* AuPdCa2P2 (Amm2): PBEsol (remark: doubtful) DOS within ~0.4 eV of EF 0.278 states/eV per atom
* Ca3Fe2PbO9 (P-3m1), on the lattice of Ba3Fe2PbO9: r2SCAN+rVV10 DOS within ~0.4 eV of EF 0.116 states/eV per atom, spin polarization P close to the Fermi level 69.73 %, largest on-site spin moment 3.360 Bohr magnetons
* PtMo3Nb4 (Pmmm): SCAN+rVV10 DOS within ~0.4 eV of EF 0.652 states/eV per atom
* Rh4Ru2Sc3Zr3 (I4/mmm): r2SCAN DOS within ~0.4 eV of EF 0.469 states/eV per atom, Hill shear modulus 63.08 GPa, Young's modulus (Voigt–Reuss–Hill average) 168.0 GPa, C11 256.4 GPa, C12 131.3 GPa, C13 113.5 GPa